The Cd-Fe pair (Cd_Ga–Fe_Ga) in wurtzite gallium(III) nitride (charge -1, spin 5/2, about Cs symmetry, nucleus: Cd with 4 N at 2.17 to 2.19 Å, part of the defect, 3.19 Å from the atom with the most spin) was studied in r²SCAN on HSE06 geometries (remark: the isotropic part lacks core polarization), where its isotropic ¹¹¹Cd hyperfine coupling a equals -4.41 MHz and its axial ¹¹¹Cd hyperfine coupling b (A∥ = a + 2b) equals -1.91 MHz.